First-principles data

We ran r2SCAN+rVV10 on the band of the rock of CH3 bonded to C (mixed with the Si-O stretch of O bonded to Mo and Si; Mo-O stretch of O bonded to Mo and Si; the lower in wavenumber of 2 such; one mode per cell) at the reacting site after the step O-MoCl4* + AlEt3 → O-MoEtCl3* + AlEt2Cl (earlier: MoCl5 binds at O-H and loses Cl as HCl) on hydroxylated α-cristobalite SiO2(101) (single silanols, 4.9 OH/nm²) (computational cell 1.6 nm² in area) (remark: the product may have lower forms) and found that its relative weight of the specified vibration in the band is 29 %.